Computed values

BaPbW2O6 in Fm-3m / r2SCAN+rVV10 / formation energy per atom: -2.2 eV/atom
ReVS3Se in P3m1 / SCAN+rVV10 / density of states within about 0.2 eV of the Fermi energy: 0.847 states/eV per atom
In4AlAs4Sb in R3m / r2SCAN+rVV10+SOC / cell volume per atom: 28 Å^3/atom
Al2TaAsO8 in Cmmm / SevenNet-l3i5 (machine-learned potential) / lowest optical phonon frequency at Γ (imaginary shown as negative): 88.49 1/cm